Zr₆N (No. 162)
functional: DFT-PBEsol
cell volume per atom: 19.9 Å³ per atom

SnGe₂Si₄ (No. 1), substitutional antimony on the tin site (Sb_{Sn}) (next to 1 Ge, 1 Si and 2 Sn), 1 in 4
functional: DFT-HSE06
DOS within ~0.4 eV of E_F: 0.178 states/eV per atom

Ni3Sb (I4/mmm), (100) surface, 9.2 Å film
functional: DFT-HSE06
remark: doubtful: it includes the strain energy of another functional's geometry
surface energy γ: 1.87 J/m2

Zr₂Pd₂Au (No. 63), (001) face, 4.9 Å film
functional: DFT-HSE06
DOS within ~0.2 eV of E_F: 0.534 states/eV per atom

FeCoNi2 (P-3m1), (11-20) surface, 6.2 Å film
functional: DFT-PBEsol
DOS within ~0.2 eV of E_F: 1.164 states/eV per atom
spin polarisation near the Fermi level: -71.24 %
maximum spin magnetic moment on a single atom: 2.955 Bohr magnetons

silver tetracyanoborate (No. 215), substitutional gallium on the boron site (Ga_{B}), 1 in 4
functional: DFT-HSE06
remark: doubtful: it includes the strain energy of another functional's geometry
substitutional energy: 1.13 eV

CsVCl₆ (No. 216)
functional: DFT-PBEsol
remark: doubtful
harmonic mean of the directional hole effective masses: 2.136 m₀

InAl6P4As3 (R3m), neutral In-on-Al antisite (site 3 of 6), 42-atom cell, from the pure elements
functional: r²SCAN+rVV10
E_form: 0.61 eV

Ca₂YZn₃, (110)-oriented film, about 8 Å thick, with Sr for the outermost Ca
functional: DFT-HSE06
computed band-gap energy: 0.00 eV

LuAg4 (I4/m), (101) surface, 10.5 Å film
functional: DFT-r2SCAN
mean NN distance: 2.882 angstrom
film thickness measured between the outermost atomic centers: 9.678 angstrom
shortest interatomic distance d_min: 2.841 angstrom

Al2O3 (P21/c), (010) surface, 6.0 Å film
functional: rVV10
remark: doubtful: it includes the strain energy of another functional's geometry
surface energy γ: 1.34 J/m2
lab value: Al2O3 (phase not stated): mean surface energy = 0.905 J/m² (polycrystal)

W₃Ag (No. 221), substitutional vanadium on the tungsten site, 1 in 24
functional: DFT-r2SCAN
a-axis length: 3.984 angstrom
avg. dopant–NN distance (12 neighbors): 2.807 angstrom
relative change in volume per atom: -0.381 %

Ta₃WMo₈ (No. 1), substitutional titanium on the molybdenum site (Ti_{Mo}) (site 1 of 8), 1 in 16
functional: DFT-r2SCAN
a-axis length: 5.291 angstrom
b: 6.372 angstrom
c-axis lattice parameter: 6.935 angstrom
avg. dopant–NN distance (8 neighbors): 2.775 angstrom
relative change in volume per atom: -0.023 %

Ir3Ni (Pmmm), (110) surface, 4.4 Å film
functional: DFT-r2SCAN
mean NN distance: 2.585 angstrom
film thickness measured between the outermost atomic centers: 2.160 angstrom
shortest interatomic distance d_min: 2.568 angstrom

LiFeTi₂O₆ (No. 146), neutral antisite lithium on the titanium sublattice (Li_{Ti}) (6-fold site), 40-atom cell, from the pure elements
functional: DFT-PBEsol
remark: not the ground state
E_form: 5.93 eV

NiAuSn₃ (No. 14), (100) face, 13.1 Å film
functional: N12
remark: doubtful: it includes the strain energy of another functional's geometry
surface energy γ: 0.47 J/m2